Calculated properties

Calculations on HfNb2TiO8 [P2/m, #10] with vdW-DF2 yield a net moment of 0.12 μB per atom.
With WC, we obtain for LiY2RuO6 [C2/m, #12] (at 10 GPa) a net moment of 0.30 μB per atom.
Calculations on MnFe3PtNi [Pmm2] with HSE06 yield a net moment of 2.32 μB per atom.
Calculations on HfVS2Se2 [P-3m1, #164] with r²SCAN+rVV10 yield a net moment of 0.17 μB per atom.
With MS0, we obtain for KMoBr6 [R-3m] (on the lattice of RbMoBr6) a net moment of 0.12 μB per atom.
With PBEsol, we obtain for Co3Ni [Pm-3m, #221] (at 8 GPa) a net moment of 1.37 μB per atom.
With LDA, we obtain for Co4N [Pm-3m, #221] a net moment of 1.21 μB per atom.
Calculations on Fe2Ga3 [P-3m1, #164] with TASK yield a net moment of 0.92 μB per atom.
With PBEsol, we obtain for Fe3CoPdNi [P3m1, #156] a net moment of 1.76 μB per atom.
Calculations on Ta2CrFeRu2 [C2/m, #12] (+4.5% uniaxial deformation along [100], cell otherwise fixed) with r²SCAN yield a net moment of 0.54 μB per atom.
With PBEsol, we obtain for Cm3CdO4 [R-3m] a net moment of 0.00 μB per atom.
Calculations on TaTi2S2Se4 [Cm, #8] (with the lattice vectors of TaSn2S2Se4) with PBEsol yield a net moment of 0.09 μB per atom.
Calculations on Cu2CoI4 [Fmm2, #42] ((001) biaxial strain, ε = +1.5%) with r²SCAN yield a net moment of 0.00 μB per atom.
Calculations on MnSbS2Br [C2/m] with r²SCAN+rVV10 yield a net moment of 1.00 μB per atom.
Calculations on CuFe2Se4 [C2/m, #12] with HISS (remark: doubtful: it relaxed to a cell whose proportions differ from the given one's by over 8%) yield a net moment of 0.71 μB per atom.
With PBEsol, we obtain for CeSF [P4/nmm, #129] ((001) biaxial strain, ε = -0.75%) a net moment of 0.30 μB per atom.